DFT results

compound, symmetry, functional, formation energy from the elements [eV atom⁻¹]
InIrTh, No. 189, PBEsol, -0.75